DFT results

[HSE06 on r2SCAN geometries] non-crystalline InGaZnO4 formed by cooling at 3 kelvin per picosecond, In atom (bonded to 6 O; 3.90 Å from the defect) (the higher in coupling of 2 such) at an O vacancy holding one H (charge -1; as H on metal; the missing O was bonded to 1 In, 1 Ga and 1 Zn; nearest metals In at 1.7 Å, Ga at 1.8 Å, Zn at 2.1 Å, Zn at 2.8 Å and Ga at 3.1 Å) (remark: such values missed their lab check, which had only other elements; a learned potential made the glass; metals trap two of the electrons, and in HSE06 such forms are almost never as stable as charge +1): quadrupole coupling C_Q of ¹¹⁵In = 232 MHz